Computed values

At the PBEsol level, CuZnGaS3 [Cm, #8] shows a bulk elastic modulus of 84 GPa.